Calculated properties

LAK run on Nb2Be17 [R-3m], r2SCAN structure finished: ⟨vF⟩ = 6.23 ×10⁵ m/s
optB88-vdW//r2SCAN+rVV10 run on Ru(0001), with a quarter layer of O in hcp hollows (2×2), reaction H2 → H* + H* (with one H going to the surface's O), 1.01 nm² cell (remark: r2SCAN+rVV10 missed its lab check on barriers) finished: reaction barrier from the adsorbed state = 1.21 eV, ETS − E(separated reactants) = 0.75 eV
r2SCAN+rVV10 run on AlN(10-10), with one NH2 on each top Al and one H on each top N, band of the antisymmetric N-H stretch of weakly hydrogen-bonded NH2 bonded to Al (3 modes per cell) at the reacting site before the step N-H* + Hf(NEtMe)4 → N-Hf(NEtMe)3* + HNEtMe, 0.9 nm² cell finished: avg. bond length (stretching bonds) = 1.013 Å, Cartesian interatomic force constant along the bond = 41.3 eV/Å²
CCSD(T)//ωB97X-D3(BJ) run on gas-phase ion-pair process e⁻ + TaO(OH)2 → TaO(OH)⁺ + OH⁻ + e⁻ (remark: not checked against measurements) finished: thermochemical threshold Eth(0 K) = 11.32 eV